Relaxed structures from a DFT study of Mn substituting for Si at the coincidence interface of C54 TiSi2(001) with two sheets of graphene

They can include metastable forms and reference structures, such as a clean host or a free molecule. Learned potentials proposed many of the starting structures, and made any amorphous part.

A periodic cell (MnSi63Ti32, net moment 3.1 μB), relaxed in r2SCAN+rVV10:
96
Lattice="9.5415 0 0 4.7707 8.214 8.507 4.7707 -8.214 8.507" pbc="T T T"
Si 3.573 -0.713 2.127
Si 8.347 -0.713 2.117
Si 5.96 0.72 2.124
Si 10.729 0.724 2.12
Si 4.774 -2.779 4.241
Si 9.564 -2.768 4.233
Si 7.158 -1.339 4.239
Ti 9.539 0.008 4.249
Si 2.383 1.33 4.25
Si 11.899 -1.387 4.262
Ti 4.768 -0.002 4.253
Si 7.157 1.336 4.254
Si 4.766 2.768 4.261
Si 9.539 2.775 4.252
Ti 7.16 4.112 4.263
Ti 11.921 4.107 4.261
Ti 5.961 -6.151 6.377
Si 8.416 -4.783 6.382
Si 13.051 -4.783 6.375
Si 5.961 -3.399 6.379
Mn 10.732 -3.402 6.38
Ti 3.602 -2.044 6.383
Ti 8.321 -2.044 6.371
Si 10.732 -0.77 6.378
Si 5.963 -0.717 6.378
Si 8.353 0.713 6.382
Si 13.111 0.713 6.377
Ti 5.961 2.048 6.377
Ti 10.732 2.038 6.378
Si 8.35 3.387 6.378
Si 13.116 3.387 6.379
Si 5.961 4.823 6.379
Si 10.732 4.824 6.379
Ti 8.347 6.155 6.377
Ti 13.116 6.155 6.378
Ti 11.921 -8.206 8.5
Si 4.767 -6.879 8.501
Si 9.533 -6.885 8.515
Si 7.16 -5.442 8.499
Si 11.895 -5.413 8.492
Ti 14.309 -4.113 8.509
Si 7.151 -2.779 8.515
Si 11.904 -2.768 8.523
Si 9.563 -1.389 8.495
Si 14.305 -1.339 8.518
Ti 7.155 -0.002 8.507
Ti 11.925 0.007 8.509
Si 4.768 1.336 8.502
Si 9.541 1.331 8.506
Si 7.155 2.768 8.497
Si 11.924 2.774 8.506
Ti 9.544 4.107 8.498
Ti 14.305 4.112 8.497
Si 7.156 5.439 8.493
Si 11.924 5.441 8.503
Si 9.535 6.879 8.502
Si 14.304 6.888 8.496
Ti 9.515 -4.118 8.584
Ti 8.346 -6.154 10.637
Ti 13.113 -6.157 10.626
Si 15.504 -4.825 10.636
Si 13.11 -3.378 10.632
Ti 15.501 -2.049 10.638
Si 8.352 -0.712 10.63
Si 13.12 -0.713 10.639
Si 10.734 0.723 10.637
Si 15.503 0.721 10.634
Ti 8.347 2.059 10.625
Ti 13.122 2.058 10.636
Si 5.954 3.396 10.604
Si 10.734 3.39 10.628
Si 8.358 4.839 10.604
Si 13.123 4.836 10.633
Ti 5.964 6.166 10.605
Ti 10.734 6.164 10.624
Si 10.742 -4.819 10.661
Si 8.334 -3.375 10.661
Ti 10.73 -2.048 10.657
Si 7.162 1.329 12.748
Ti 7.179 4.096 12.683
Si 9.539 -2.775 12.77
Si 14.313 -2.773 12.76
Si 7.157 -1.336 12.762
Si 11.929 -1.327 12.768
Ti 9.544 0 12.761
Ti 14.314 0.009 12.766
Si 11.928 1.336 12.762
Si 9.533 2.771 12.764
Si 14.339 2.802 12.772
Ti 11.927 4.101 12.758
Si 10.733 -0.716 14.885
Si 15.504 -0.737 14.885
Si 8.35 0.727 14.882
Si 13.113 0.727 14.89
Ti 15.503 1.997 14.884
Ti 11.921 0 17.011

A periodic cell (C48MnSi41Ti21, net moment 3.3 μB), relaxed in r2SCAN+rVV10 with the first 33 atoms held:
111
Lattice="7.103 4.1253 0 -7.1453 4.1253 0 0.7723 -0.3913 22.6461" pbc="T T T"
C 6.3 3.184 16.144
C 0.373 1.12 16.191
C 2.747 1.121 16.25
C -0.817 1.809 16.179
C 1.558 1.809 16.234
C 3.932 1.809 16.219
C -0.826 3.184 16.191
C 1.55 3.184 16.238
C 3.924 3.184 16.204
C -2.015 3.872 16.206
C 0.36 3.873 16.208
C 2.735 3.872 16.236
C 5.109 3.873 16.162
C 7.485 3.872 16.178
C -2.023 5.246 16.186
C 0.351 5.247 16.192
C 5.1 5.247 16.18
C -0.837 5.934 16.155
C 1.536 5.935 16.239
C 3.912 5.934 16.238
C 1.527 7.309 16.238
C -3.199 3.184 16.254
C -4.39 3.873 16.267
C 2.726 5.246 16.253
Ti 2.7 6.632 19.547
Si 2.602 1.173 19.602
Ti 0.351 2.51 19.553
Ti 5.094 2.506 19.554
Si -1.908 3.836 19.601
Si 2.838 3.839 19.601
Si 7.571 3.85 19.591
Si 0.211 5.307 19.597
Si 4.976 5.291 19.595
Ti 0.774 0.835 1.184
Si -1.572 2.217 1.188
Si 3.177 2.217 1.185
Si -4.027 3.577 1.186
Si 0.718 3.583 1.185
Si 5.472 3.578 1.192
Ti -1.624 4.962 1.181
Ti 3.124 4.963 1.188
Si 0.779 6.348 1.186
Si -0.447 1.501 3.306
Ti -2.797 2.893 3.306
Ti 1.945 2.909 3.299
Si -5.148 4.287 3.308
Si -0.403 4.302 3.307
Si 4.349 4.295 3.306
Si -2.847 5.623 3.3
Si 1.895 5.639 3.312
Ti -0.449 7.023 3.318
Si 1.908 1.518 5.403
Ti -0.44 2.897 5.411
Ti 4.318 2.898 5.409
Si -2.759 4.285 5.42
Si 1.962 4.322 5.444
Si 6.69 4.293 5.454
Si -0.441 5.63 5.469
Si 4.276 5.616 5.471
Ti 1.944 7.028 5.451
Si 0.768 2.271 7.541
Si 3.049 3.433 7.487
Si -6.299 3.7 7.519
Ti -4.009 4.981 7.526
Si -1.691 6.292 7.508
Si -3.877 2.345 7.601
Si -1.597 3.558 7.572
Ti 5.498 4.928 7.655
Ti 0.768 4.992 7.673
Si 2.94 4.846 9.355
Si -0.227 6.864 9.375
Si 0.109 3.35 9.592
Ti 0.686 0.93 9.721
Mn -2.282 2.33 9.739
Ti -1.848 5.019 9.688
Si 3.006 2.176 9.761
Si -4.224 3.865 9.874
Ti 4.95 3.7 10.68
C 6.27 4.416 12.6
C 0.358 0.983 12.74
C 5.064 5.112 12.663
C -2.062 6.471 12.706
C -0.868 7.162 12.689
C -2.044 2.362 12.821
C 3.888 3.042 12.828
C 3.882 4.418 12.831
C -2.056 5.094 12.835
C 0.339 2.353 12.852
C -0.856 3.041 12.85
C -5.612 4.418 12.941
C -0.863 4.413 12.857
C 0.325 5.106 12.912
C 0.321 6.476 12.858
C 2.706 2.352 12.991
C -3.224 3.041 13.012
C 1.519 3.039 12.986
C -3.234 4.415 13.014
C 1.511 4.417 13.001
C -4.428 5.106 13.042
C 2.694 5.107 12.999
C 1.497 7.164 12.986
C 2.687 6.477 13.052
Si 1.554 1.842 21.711
Si -0.858 3.172 21.709
Si 3.89 3.176 21.711
Ti -3.225 4.569 21.663
Ti 1.524 4.574 21.662
Ti 6.274 4.57 21.672
Si -0.841 5.968 21.709
Si 3.91 5.963 21.704
Si 1.49 7.303 21.704

A periodic cell (C48MnSi41Ti21, net moment 2.7 μB), relaxed in r2SCAN+rVV10 with the first 33 atoms held:
111
Lattice="7.103 4.1253 0 -7.1453 4.1253 0 0.7723 -0.3913 22.6461" pbc="T T T"
C 6.3 3.184 16.144
C 0.373 1.12 16.191
C 2.747 1.121 16.25
C -0.817 1.809 16.179
C 1.558 1.809 16.234
C 3.932 1.809 16.219
C -0.826 3.184 16.191
C 1.55 3.184 16.238
C 3.924 3.184 16.204
C -2.015 3.872 16.206
C 0.36 3.873 16.208
C 2.735 3.872 16.236
C 5.109 3.873 16.162
C 7.485 3.872 16.178
C -2.023 5.246 16.186
C 0.351 5.247 16.192
C 5.1 5.247 16.18
C -0.837 5.934 16.155
C 1.536 5.935 16.239
C 3.912 5.934 16.238
C 1.527 7.309 16.238
C -3.199 3.184 16.254
C -4.39 3.873 16.267
C 2.726 5.246 16.253
Ti 2.7 6.632 19.547
Si 2.602 1.173 19.602
Ti 0.351 2.51 19.553
Ti 5.094 2.506 19.554
Si -1.908 3.836 19.601
Si 2.838 3.839 19.601
Si 7.571 3.85 19.591
Si 0.211 5.307 19.597
Si 4.976 5.291 19.595
Ti 0.765 0.83 1.181
Si -1.565 2.208 1.194
Si 3.169 2.212 1.19
Si -4.03 3.572 1.182
Si 0.72 3.571 1.196
Si 5.465 3.57 1.191
Ti -1.623 4.953 1.189
Ti 3.128 4.953 1.181
Si 0.78 6.336 1.181
Si -0.454 1.469 3.338
Ti -2.803 2.882 3.3
Ti 1.94 2.887 3.329
Si -5.161 4.295 3.297
Si -0.417 4.277 3.322
Si 4.346 4.283 3.317
Si -2.853 5.62 3.311
Si 1.903 5.617 3.285
Ti -0.449 7.009 3.305
Ti -0.428 2.889 5.445
Ti 4.301 2.891 5.431
Si -2.738 4.274 5.401
Si 1.958 4.33 5.449
Ti 1.935 7.011 5.372
Si 1.886 1.449 5.47
Si 6.708 4.235 5.478
Si -0.413 5.643 5.471
Si 4.273 5.626 5.466
Si 3.047 3.508 7.518
Ti -3.836 5.093 7.532
Si -1.545 6.371 7.497
Si -4.011 2.468 7.565
Si -1.629 3.53 7.599
Mn -6.183 3.908 7.581
Si 0.739 2.266 7.652
Ti 0.776 5.031 7.669
Ti 5.464 4.951 7.651
Si 3.096 5.032 9.357
Si -0.334 7.095 9.373
Si 0.608 3.569 9.684
Si -4.22 3.882 9.725
Ti -1.751 4.979 9.688
Si -1.61 2.325 9.796
Si 3.168 2.259 9.752
Ti 0.742 1.079 10.031
Ti 4.99 4.022 10.787
C 0.357 1.16 12.743
C 6.264 4.591 12.717
C 5.086 2.527 12.766
C 6.276 3.212 12.759
C -0.86 4.587 12.848
C -2.053 5.27 12.814
C 1.54 0.466 12.861
C -2.039 2.535 12.925
C 0.341 2.531 12.873
C -0.854 3.216 12.897
C 3.891 3.218 12.886
C -3.234 4.59 12.95
C 3.886 4.593 12.948
C 0.328 5.28 12.903
C 5.07 5.282 12.853
C 0.324 6.648 12.856
C 1.501 7.337 12.938
C 2.721 1.157 12.96
C 2.708 2.526 12.977
C -3.225 3.219 13.011
C 1.522 3.216 12.99
C 1.512 4.593 13.017
C 2.693 5.284 13.049
C 2.687 6.655 13.047
Si 1.55 1.837 21.712
Si -0.863 3.163 21.713
Si 3.887 3.166 21.709
Ti -3.23 4.563 21.664
Ti 1.52 4.563 21.663
Ti 6.27 4.562 21.673
Si -0.845 5.958 21.711
Si 3.906 5.958 21.703
Si 1.49 7.295 21.701

A periodic cell (C48MnSi41Ti21, net moment 2.7 μB), relaxed in r2SCAN+rVV10 with the first 33 atoms held:
111
Lattice="7.103 4.1253 0 -7.1453 4.1253 0 0.7723 -0.3913 22.6461" pbc="T T T"
C 6.3 3.184 16.144
C 0.373 1.12 16.191
C 2.747 1.121 16.25
C -0.817 1.809 16.179
C 1.558 1.809 16.234
C 3.932 1.809 16.219
C -0.826 3.184 16.191
C 1.55 3.184 16.238
C 3.924 3.184 16.204
C -2.015 3.872 16.206
C 0.36 3.873 16.208
C 2.735 3.872 16.236
C 5.109 3.873 16.162
C 7.485 3.872 16.178
C -2.023 5.246 16.186
C 0.351 5.247 16.192
C 5.1 5.247 16.18
C -0.837 5.934 16.155
C 1.536 5.935 16.239
C 3.912 5.934 16.238
C 1.527 7.309 16.238
C -3.199 3.184 16.254
C -4.39 3.873 16.267
C 2.726 5.246 16.253
Ti 2.7 6.632 19.547
Si 2.602 1.173 19.602
Ti 0.351 2.51 19.553
Ti 5.094 2.506 19.554
Si -1.908 3.836 19.601
Si 2.838 3.839 19.601
Si 7.571 3.85 19.591
Si 0.211 5.307 19.597
Si 4.976 5.291 19.595
Ti 0.77 0.837 1.188
Si -1.572 2.219 1.198
Si 3.176 2.216 1.186
Si -4.025 3.578 1.188
Si 0.711 3.584 1.194
Si 5.472 3.58 1.19
Ti -1.619 4.959 1.184
Ti 3.122 4.966 1.184
Si 0.784 6.348 1.188
Si -0.438 1.511 3.322
Ti -2.797 2.903 3.32
Ti 1.95 2.91 3.303
Si -5.149 4.288 3.31
Si -0.396 4.317 3.344
Si 4.342 4.3 3.292
Si -2.839 5.619 3.299
Si 1.895 5.633 3.32
Ti -0.446 7.019 3.314
Si 1.91 1.521 5.396
Ti -0.448 2.89 5.448
Ti 4.321 2.903 5.37
Si 4.263 5.599 5.442
Ti 1.945 7.027 5.448
Si -2.729 4.337 5.465
Si 1.966 4.296 5.472
Si 6.658 4.257 5.457
Si -0.478 5.661 5.518
Si 3.173 3.37 7.528
Ti -4.122 4.874 7.527
Si 0.663 7.713 7.513
Si 0.758 2.219 7.554
Si -3.885 2.32 7.56
Ti 5.47 4.912 7.615
Si -1.619 3.54 7.668
Ti 0.796 4.947 7.7
Mn -1.776 6.145 7.697
Si 3.07 4.91 9.374
Si -0.205 6.805 9.469
Ti 0.869 0.856 9.722
Si 3.32 2.023 9.721
Si 0.669 3.389 9.666
Si -1.552 2.164 9.766
Si -4.068 3.65 9.769
Ti -1.634 4.749 10.033
Ti 5.06 3.83 10.712
C -0.804 4.441 12.74
C 6.318 4.446 12.74
C -2.003 5.123 12.701
C -2.007 6.508 12.667
C -0.815 7.197 12.736
C 0.408 1.013 12.832
C 3.944 3.075 12.804
C 0.384 5.138 12.842
C 5.122 5.142 12.825
C -1.986 2.391 12.917
C 0.392 2.384 12.891
C 2.761 2.383 12.93
C -0.8 3.071 12.855
C -3.18 4.445 12.911
C 3.936 4.449 12.896
C 0.378 6.508 12.859
C -3.172 3.075 13.015
C 1.576 3.072 12.956
C -5.555 4.448 12.954
C 1.565 4.45 12.971
C -4.37 5.139 12.972
C 2.747 5.14 13.029
C 1.551 7.194 13
C 2.743 6.51 13.073
Si 1.555 1.845 21.714
Si -0.857 3.171 21.712
Si 3.891 3.175 21.711
Ti -3.225 4.57 21.665
Ti 1.525 4.573 21.664
Ti 6.274 4.571 21.674
Si -0.842 5.968 21.711
Si 3.909 5.965 21.703
Si 1.491 7.304 21.704

A periodic cell (C48MnSi41Ti21, net moment 3.8 μB), relaxed in r2SCAN+rVV10 with the first 33 atoms held:
111
Lattice="7.103 4.1253 0 -7.1453 4.1253 0 0.7723 -0.3913 22.6461" pbc="T T T"
C 6.3 3.184 16.144
C 0.373 1.12 16.191
C 2.747 1.121 16.25
C -0.817 1.809 16.179
C 1.558 1.809 16.234
C 3.932 1.809 16.219
C -0.826 3.184 16.191
C 1.55 3.184 16.238
C 3.924 3.184 16.204
C -2.015 3.872 16.206
C 0.36 3.873 16.208
C 2.735 3.872 16.236
C 5.109 3.873 16.162
C 7.485 3.872 16.178
C -2.023 5.246 16.186
C 0.351 5.247 16.192
C 5.1 5.247 16.18
C -0.837 5.934 16.155
C 1.536 5.935 16.239
C 3.912 5.934 16.238
C 1.527 7.309 16.238
C -3.199 3.184 16.254
C -4.39 3.873 16.267
C 2.726 5.246 16.253
Ti 2.7 6.632 19.547
Si 2.602 1.173 19.602
Ti 0.351 2.51 19.553
Ti 5.094 2.506 19.554
Si -1.908 3.836 19.601
Si 2.838 3.839 19.601
Si 7.571 3.85 19.591
Si 0.211 5.307 19.597
Si 4.976 5.291 19.595
Ti 0.768 0.832 1.19
Si -1.574 2.213 1.197
Si 3.175 2.214 1.19
Si -4.032 3.573 1.188
Si 0.715 3.577 1.193
Si 5.471 3.574 1.196
Ti -1.626 4.957 1.191
Ti 3.122 4.958 1.187
Si 0.774 6.344 1.189
Si -0.449 1.502 3.323
Ti -2.802 2.892 3.314
Ti 1.945 2.9 3.309
Si -5.149 4.294 3.309
Si -0.406 4.29 3.321
Si 4.343 4.285 3.306
Si -2.852 5.619 3.314
Si 1.896 5.628 3.305
Ti -0.45 7.019 3.326
Si 1.913 1.507 5.428
Ti -0.453 2.896 5.439
Ti 4.33 2.895 5.424
Si -2.771 4.281 5.447
Si 1.946 4.314 5.439
Si 4.286 5.605 5.447
Ti 1.912 7.017 5.425
Si 6.697 4.283 5.473
Si -0.47 5.62 5.48
Si -3.908 2.326 7.485
Si 0.751 2.277 7.546
Si 3.054 3.429 7.484
Si -6.257 3.717 7.549
Si -1.695 6.27 7.541
Si -1.663 3.515 7.641
Ti 5.506 4.925 7.648
Ti -3.998 4.975 7.591
Ti 0.761 5.008 7.661
Si 3.078 4.874 9.327
Si -0.301 6.98 9.374
Si 0.653 3.494 9.649
Ti 0.783 1.004 9.714
Si 3.2 2.206 9.744
Si -1.502 2.299 9.845
Mn -3.91 3.323 9.812
Ti -1.681 4.945 9.76
Ti 5.054 3.981 10.763
C 6.354 4.512 12.743
C -1.961 5.188 12.674
C -1.97 6.574 12.662
C -0.778 7.26 12.697
C 0.442 1.082 12.787
C 3.983 3.139 12.829
C -5.517 4.514 12.814
C -3.144 4.508 12.82
C -0.769 4.506 12.772
C 0.419 5.2 12.843
C 0.414 6.568 12.776
C 1.593 7.258 12.849
C 0.429 2.449 12.914
C 2.797 2.446 12.919
C -1.947 2.456 12.942
C -0.765 3.138 12.902
C 3.975 4.511 12.944
C -4.335 5.204 12.868
C 5.161 5.202 12.879
C -3.136 3.141 12.956
C 1.612 3.136 12.985
C 1.601 4.514 12.994
C 2.782 5.203 13.03
C 2.779 6.575 12.987
Si 1.553 1.839 21.714
Si -0.862 3.168 21.714
Si 3.886 3.171 21.712
Ti -3.227 4.566 21.666
Ti 1.522 4.568 21.666
Ti 6.272 4.566 21.676
Si -0.843 5.963 21.713
Si 3.908 5.961 21.705
Si 1.49 7.301 21.705

A periodic cell (C48MnSi41Ti21, net moment 2.6 μB), relaxed in r2SCAN+rVV10 with the first 33 atoms held:
111
Lattice="7.103 4.1253 0 -7.1453 4.1253 0 0.7723 -0.3913 22.6461" pbc="T T T"
C 6.3 3.184 16.144
C 0.373 1.12 16.191
C 2.747 1.121 16.25
C -0.817 1.809 16.179
C 1.558 1.809 16.234
C 3.932 1.809 16.219
C -0.826 3.184 16.191
C 1.55 3.184 16.238
C 3.924 3.184 16.204
C -2.015 3.872 16.206
C 0.36 3.873 16.208
C 2.735 3.872 16.236
C 5.109 3.873 16.162
C 7.485 3.872 16.178
C -2.023 5.246 16.186
C 0.351 5.247 16.192
C 5.1 5.247 16.18
C -0.837 5.934 16.155
C 1.536 5.935 16.239
C 3.912 5.934 16.238
C 1.527 7.309 16.238
C -3.199 3.184 16.254
C -4.39 3.873 16.267
C 2.726 5.246 16.253
Ti 2.7 6.632 19.547
Si 2.602 1.173 19.602
Ti 0.351 2.51 19.553
Ti 5.094 2.506 19.554
Si -1.908 3.836 19.601
Si 2.838 3.839 19.601
Si 7.571 3.85 19.591
Si 0.211 5.307 19.597
Si 4.976 5.291 19.595
Ti 0.765 0.832 1.185
Si -1.578 2.215 1.197
Si 3.172 2.214 1.193
Si -4.035 3.576 1.19
Si 0.714 3.578 1.193
Si 5.466 3.576 1.192
Ti -1.63 4.958 1.191
Ti 3.12 4.959 1.183
Si 0.773 6.341 1.185
Si -0.453 1.499 3.316
Ti -2.806 2.895 3.314
Ti 1.941 2.896 3.314
Si -5.158 4.297 3.309
Si -0.41 4.292 3.319
Si 4.336 4.286 3.307
Si -2.853 5.617 3.319
Si 1.897 5.63 3.3
Ti -0.453 7.018 3.313
Ti -0.441 2.892 5.432
Ti 4.312 2.9 5.42
Si 1.933 4.312 5.434
Si 6.702 4.282 5.449
Si 4.288 5.612 5.441
Ti 1.917 7.019 5.411
Si 1.923 1.507 5.455
Si -2.781 4.282 5.465
Si -0.489 5.631 5.465
Si 3.077 3.585 7.514
Si -6.279 3.691 7.516
Si 3.137 6.359 7.524
Si 0.742 2.253 7.572
Si -1.633 3.494 7.607
Ti 5.504 4.906 7.621
Ti -3.992 4.979 7.635
Ti 0.721 5.004 7.617
Si -1.708 6.301 7.553
Si -0.193 6.849 9.381
Mn 3.1 4.975 9.477
Si 0.84 3.504 9.636
Ti 0.863 0.922 9.739
Si 3.297 2.528 9.668
Si -4.189 3.327 9.661
Ti -1.788 4.889 9.718
Si -1.749 2.205 9.756
Ti 5.242 3.877 10.818
C -1.875 5.143 12.707
C -1.883 6.527 12.717
C 0.529 1.036 12.816
C 4.07 3.093 12.831
C -3.06 4.462 12.827
C -0.682 4.463 12.8
C 6.441 4.468 12.802
C -0.691 7.214 12.767
C -1.862 2.413 12.913
C 0.516 2.407 12.899
C 2.882 2.401 12.899
C -3.051 3.095 12.948
C -0.678 3.095 12.888
C -5.432 4.467 12.867
C 4.061 4.468 12.925
C -4.25 5.158 12.872
C 0.505 5.156 12.887
C 5.249 5.159 12.884
C 0.501 6.524 12.859
C 1.677 7.214 12.942
C 1.7 3.092 12.96
C 1.689 4.469 12.99
C 2.87 5.16 13.018
C 2.865 6.531 13.02
Si 1.552 1.839 21.713
Si -0.862 3.17 21.714
Si 3.886 3.169 21.712
Ti -3.228 4.567 21.666
Ti 1.522 4.567 21.664
Ti 6.271 4.567 21.675
Si -0.845 5.963 21.712
Si 3.907 5.962 21.704
Si 1.49 7.3 21.703

A slab (C48MnSi41Ti21, net moment 1.3 μB), relaxed in r2SCAN+rVV10 with the first 33 atoms held:
111
Lattice="7.103 4.1253 0 -7.1453 4.1253 0 0 0 32.85" pbc="T T F"
C 0.373 1.12 9.804
C -0.817 1.809 9.791
C 1.558 1.809 9.846
C -0.826 3.184 9.804
C 1.55 3.184 9.85
C 3.924 3.184 9.816
C -2.015 3.872 9.819
C 0.36 3.873 9.82
C 2.735 3.872 9.849
C 5.109 3.873 9.774
C -2.023 5.246 9.799
C 0.351 5.247 9.805
C 5.1 5.247 9.793
C -3.213 5.934 9.832
C -0.837 5.934 9.768
C -0.845 7.309 9.757
C 0.34 7.997 9.791
C -3.199 3.184 9.867
C -4.39 3.873 9.879
C -4.398 5.246 9.863
C 2.726 5.246 9.866
C 1.536 5.935 9.852
C 3.912 5.934 9.851
C 1.527 7.309 9.851
Ti 0.351 2.51 13.166
Si -1.908 3.836 13.214
Si 2.838 3.839 13.213
Si -4.543 5.298 13.215
Si 0.211 5.307 13.21
Si 4.976 5.291 13.208
Ti -2.051 6.631 13.166
Ti 2.7 6.632 13.16
Si 0.426 7.975 13.204
C 0.328 1.132 6.485
C -2.055 2.506 6.489
C 0.32 2.506 6.489
C 2.695 2.506 6.501
C -3.244 3.194 6.503
C -0.87 3.194 6.484
C 1.505 3.194 6.499
C 3.88 3.194 6.489
C -5.628 4.569 6.498
C -3.253 4.569 6.5
C -0.878 4.568 6.48
C 1.497 4.568 6.498
C 3.871 4.568 6.492
C 6.246 4.568 6.473
C -4.442 5.257 6.505
C -2.068 5.257 6.483
C 0.307 5.257 6.484
C 2.682 5.257 6.504
C 5.056 5.257 6.481
C -2.076 6.631 6.476
C 0.299 6.631 6.48
C 2.673 6.631 6.508
C -0.891 7.32 6.47
C 1.484 7.32 6.498
Si 1.556 1.842 15.325
Si -0.86 3.171 15.324
Si 3.89 3.173 15.322
Ti -3.225 4.569 15.276
Ti 1.524 4.571 15.277
Ti 6.274 4.571 15.284
Si -0.843 5.967 15.321
Si 3.911 5.967 15.316
Si 1.491 7.301 15.317
Si -3.258 3.186 17.446
Ti -5.6 4.569 17.447
Ti -0.85 4.57 17.443
Ti 3.896 4.571 17.44
Si -3.196 5.951 17.447
Si 1.554 5.952 17.445
Si -0.899 7.314 17.445
Si -0.797 1.825 17.451
Si 1.493 3.192 17.452
Si 0.326 1.114 19.576
Ti -2.023 2.513 19.563
Ti 2.723 2.505 19.567
Si -4.377 3.899 19.577
Si 0.374 3.908 19.575
Si 5.118 3.898 19.552
Si -2.075 5.227 19.57
Si 2.682 5.247 19.572
Ti 0.326 6.63 19.565
Ti 0.359 2.513 21.7
Si -6.727 3.891 21.705
Si -2.008 3.899 21.719
Si 2.74 3.908 21.684
Si -4.447 5.23 21.716
Si 5.068 5.224 21.659
Si 0.27 5.251 21.717
Ti -2.04 6.634 21.669
Ti 2.675 6.635 21.709
Si -3.146 1.83 23.753
Si 1.593 1.878 23.847
Si 3.907 3.157 23.801
Ti 1.526 4.584 23.823
Ti 6.285 4.556 23.786
Si -0.839 3.126 23.875
Ti -3.244 4.537 23.892
Si -0.891 5.956 23.852
Si 1.46 7.299 23.955
Mn 3.932 4.586 25.711
Si -3.137 2.904 25.947
Si -0.805 1.724 26.038
Si 1.66 3.222 25.97
Ti -0.797 4.451 25.995
Ti -5.224 4.673 26.008
Si -2.936 6.225 26.007
Ti -0.495 7.278 26.031
Si 1.701 5.862 26.208

A slab (C48Si42Ti21), relaxed in r2SCAN+rVV10 with the first 33 atoms held:
111
Lattice="7.103 4.1253 0 -7.1453 4.1253 0 0 0 32.85" pbc="T T F"
C 0.373 1.12 9.804
C -0.817 1.809 9.791
C 1.558 1.809 9.846
C -0.826 3.184 9.804
C 1.55 3.184 9.85
C 3.924 3.184 9.816
C -2.015 3.872 9.819
C 0.36 3.873 9.82
C 2.735 3.872 9.849
C 5.109 3.873 9.774
C -2.023 5.246 9.799
C 0.351 5.247 9.805
C 5.1 5.247 9.793
C -3.213 5.934 9.832
C -0.837 5.934 9.768
C -0.845 7.309 9.757
C 0.34 7.997 9.791
C -3.199 3.184 9.867
C -4.39 3.873 9.879
C -4.398 5.246 9.863
C 2.726 5.246 9.866
C 1.536 5.935 9.852
C 3.912 5.934 9.851
C 1.527 7.309 9.851
Ti 0.351 2.51 13.166
Si -1.908 3.836 13.214
Si 2.838 3.839 13.213
Si -4.543 5.298 13.215
Si 0.211 5.307 13.21
Si 4.976 5.291 13.208
Ti -2.051 6.631 13.166
Ti 2.7 6.632 13.16
Si 0.426 7.975 13.204
C 0.273 1.085 6.483
C -2.111 2.458 6.488
C 0.264 2.458 6.487
C 2.639 2.458 6.501
C -3.3 3.147 6.503
C -0.925 3.147 6.482
C 1.449 3.147 6.498
C 3.824 3.147 6.489
C -5.683 4.521 6.497
C -3.308 4.521 6.5
C -0.934 4.521 6.479
C 1.441 4.521 6.496
C 3.816 4.521 6.491
C 6.19 4.521 6.471
C -4.498 5.21 6.505
C -2.123 5.21 6.483
C 0.252 5.21 6.482
C 2.626 5.21 6.503
C 5.001 5.21 6.48
C -2.132 6.584 6.476
C 0.243 6.584 6.479
C 2.618 6.584 6.507
C -0.946 7.272 6.468
C 1.428 7.272 6.497
Si 1.555 1.845 15.323
Si -0.859 3.173 15.324
Si 3.891 3.174 15.324
Ti -3.225 4.571 15.274
Ti 1.524 4.572 15.278
Ti 6.274 4.569 15.286
Si -0.841 5.967 15.325
Si 3.909 5.965 15.315
Si 1.491 7.301 15.316
Si -0.799 1.824 17.448
Si -3.258 3.187 17.436
Ti -5.602 4.573 17.441
Ti -0.851 4.568 17.448
Ti 3.898 4.571 17.442
Si -3.197 5.952 17.447
Si 1.552 5.957 17.45
Si 1.492 3.191 17.455
Si -0.898 7.31 17.454
Si 0.327 1.121 19.569
Ti -2.03 2.514 19.553
Ti 2.725 2.513 19.57
Si -4.377 3.904 19.552
Si 0.37 3.904 19.586
Si 5.123 3.902 19.562
Si -2.076 5.237 19.57
Si 2.673 5.23 19.562
Ti 0.325 6.627 19.583
Ti 0.344 2.501 21.707
Si -1.99 3.909 21.695
Si 2.763 3.92 21.735
Si -4.438 5.22 21.683
Si 0.296 5.237 21.749
Si 5.027 5.231 21.674
Ti -2.042 6.634 21.684
Ti 2.684 6.632 21.656
Si 0.336 8.026 21.699
Si -3.15 1.995 23.735
Si 1.636 1.879 23.813
Si -5.531 3.262 23.784
Ti 6.257 4.594 23.824
Si -0.86 3.13 23.86
Si 3.932 3.099 23.887
Ti -3.193 4.612 23.867
Ti 1.531 4.583 23.918
Si -0.885 5.997 23.899
Si 3.596 4.749 25.641
Si 0.802 6.305 25.77
Si 1.261 2.998 25.902
Ti -0.965 4.433 25.973
Ti -5.654 4.609 25.967
Si -0.895 1.767 26.128
Si -3.378 3.249 26.079
Ti 5.646 3.29 26.138
Si -3.333 5.64 26.357
